Computed values

| crystal | symmetry | case | method | specific surface energy [J/m²] |
|---|---|---|---|---|
| La2AlIrO6 | P21/c | (11-2) surface | r2SCAN meta-GGA | 1.52 |
| anti-bixbyite trizinc dinitride (100) surface | - | - | r2SCAN meta-GGA | 1.19 |
| Ga2Cu2Li4Rb4Se5S3 (11-1) surface | C2, monoclinic | - | r2SCAN meta-GGA | 0.38 |
| NiB | P63/mmc | (10-11) surface, no spin | DFT (PBEsol) | 0.70 |